DFT results

compound & symmetry & functional & average Bader volume of Ba [Å3] & average Bader volume of Bi [Å3] & average Bader volume of B [Å3] & average Bader volume of O [Å3] \\
\hline
Ba7Bi(BO3)6 & R-3 & r2SCAN meta-GGA & 24.3 & 16.2 & 1.7 & 16.3 \\